rhombohedral Mg₃In₂Se₆ [R3, #146] / r2SCAN+rVV10 / relative change in cell parameter a (%) for a relative volume change of 1%: 0.36 / Δc/c0 in percent at a ΔV/V0 of 1%: 0.28
YPdGa2 [Cmcm] / r2SCAN meta-GGA / relative change in cell parameter a (%) for a relative volume change of 1%: 0.23 / relative change in lattice constant b (%) for a volume expansion of 1%: 0.37 / Δc/c0 in percent at a ΔV/V0 of 1%: 0.41
tetragonal La₅Si₃O [I4/mcm, #140] / r2SCAN meta-GGA / relative change in cell parameter a (%) for a relative volume change of 1%: 0.35 / Δc/c0 in percent at a ΔV/V0 of 1%: 0.29
monoclinic Hg₂OCl [C2/c, #15] / r2SCAN meta-GGA / relative change in cell parameter a (%) for a relative volume change of 1%: 0.44 / relative change in lattice constant b (%) for a volume expansion of 1%: 0.25 / Δc/c0 in percent at a ΔV/V0 of 1%: 0.36
orthorhombic Th₂B₂C₃ [Pnnm, #58] / r2SCAN meta-GGA / relative change in cell parameter a (%) for a relative volume change of 1%: 0.28 / relative change in lattice constant b (%) for a volume expansion of 1%: 0.26 / Δc/c0 in percent at a ΔV/V0 of 1%: 0.45
tetragonal LaCoIn₅ [P4/mmm, #123] / r2SCAN meta-GGA / relative change in cell parameter a (%) for a relative volume change of 1%: 0.35 / Δc/c0 in percent at a ΔV/V0 of 1%: 0.30
perovskite dysprosium manganite / r2SCAN+U / relative change in cell parameter a (%) for a relative volume change of 1%: 0.43 / relative change in lattice constant b (%) for a volume expansion of 1%: 0.21 / Δc/c0 in percent at a ΔV/V0 of 1%: 0.36
hexagonal yttrium oxide sulfide [P3̄m1, #164] / r2SCAN meta-GGA / relative change in cell parameter a (%) for a relative volume change of 1%: 0.32 / Δc/c0 in percent at a ΔV/V0 of 1%: 0.35
wurtzite MgTe [P63mc] / r2SCAN+rVV10 / relative change in cell parameter a (%) for a relative volume change of 1%: 0.34 / Δc/c0 in percent at a ΔV/V0 of 1%: 0.33
MgCdSe2 [P-4m2] / r2SCAN+rVV10 / relative change in cell parameter a (%) for a relative volume change of 1%: 0.32 / Δc/c0 in percent at a ΔV/V0 of 1%: 0.37
orthorhombic MgNi₂P [Pnma, #62] / r2SCAN meta-GGA / relative change in cell parameter a (%) for a relative volume change of 1%: 0.33 / relative change in lattice constant b (%) for a volume expansion of 1%: 0.22 / Δc/c0 in percent at a ΔV/V0 of 1%: 0.45
SrB4O7 [Pmn21] / r2SCAN meta-GGA / relative change in cell parameter a (%) for a relative volume change of 1%: 0.37 / relative change in lattice constant b (%) for a volume expansion of 1%: 0.32 / Δc/c0 in percent at a ΔV/V0 of 1%: 0.32
sanbornite (barium disilicate) / r2SCAN meta-GGA / relative change in cell parameter a (%) for a relative volume change of 1%: 0.26 / relative change in lattice constant b (%) for a volume expansion of 1%: 0.26 / Δc/c0 in percent at a ΔV/V0 of 1%: 0.47
orthorhombic gadolinium orthogallate [Pnma, #62] / r2SCAN meta-GGA / relative change in cell parameter a (%) for a relative volume change of 1%: 0.37 / relative change in lattice constant b (%) for a volume expansion of 1%: 0.34 / Δc/c0 in percent at a ΔV/V0 of 1%: 0.29
rhombohedral B₆C [R3̄m, #166] / r2SCAN meta-GGA / relative change in cell parameter a (%) for a relative volume change of 1%: 0.28 / Δc/c0 in percent at a ΔV/V0 of 1%: 0.44
tetragonal AlTa₂O₆ [P4₂/mnm, #136] / r2SCAN meta-GGA / relative change in cell parameter a (%) for a relative volume change of 1%: 0.36 / Δc/c0 in percent at a ΔV/V0 of 1%: 0.28
VO3 [C2/m] / r2SCAN+rVV10 / relative change in cell parameter a (%) for a relative volume change of 1%: 0.02 / relative change in lattice constant b (%) for a volume expansion of 1%: -0.01 / Δc/c0 in percent at a ΔV/V0 of 1%: 0.97
Sr2Sc2O5 [C2/m] / r2SCAN meta-GGA / relative change in cell parameter a (%) for a relative volume change of 1%: 0.43 / relative change in lattice constant b (%) for a volume expansion of 1%: 0.00 / Δc/c0 in percent at a ΔV/V0 of 1%: 0.10
tetragonal TbScGe [I4/mmm, #139] / r2SCAN meta-GGA / relative change in cell parameter a (%) for a relative volume change of 1%: 0.37 / Δc/c0 in percent at a ΔV/V0 of 1%: 0.26
BaGa2Te2Se2 [Cccm] / r2SCAN+rVV10 / relative change in cell parameter a (%) for a relative volume change of 1%: 0.20 / relative change in lattice constant b (%) for a volume expansion of 1%: 0.39 / Δc/c0 in percent at a ΔV/V0 of 1%: 0.41
rhombohedral Sn₄As₃ [R3̄m, #166] / r2SCAN+rVV10 / relative change in cell parameter a (%) for a relative volume change of 1%: 0.27 / Δc/c0 in percent at a ΔV/V0 of 1%: 0.46
tetragonal ZrWO₄ [I4₁/amd, #141] / r2SCAN+U / relative change in cell parameter a (%) for a relative volume change of 1%: 0.33 / Δc/c0 in percent at a ΔV/V0 of 1%: 0.33
chalcopyrite zinc tin nitride / r2SCAN meta-GGA / relative change in cell parameter a (%) for a relative volume change of 1%: 0.37 / Δc/c0 in percent at a ΔV/V0 of 1%: 0.27
hexagonal La₃TiAs₅ [P6₃/mcm, #193] / r2SCAN meta-GGA (remark: In frozen waves, with the same functional and other k-points, the mode nearest to the one at 42i cm⁻¹ lies at 66i, so that frequency is doubtful; In frozen waves, with the same functional and other k-points, the mode nearest to the one at 71 cm⁻¹ lies at 82, so that frequency is doubtful) / relative change in cell parameter a (%) for a relative volume change of 1%: 0.32 / Δc/c0 in percent at a ΔV/V0 of 1%: 0.37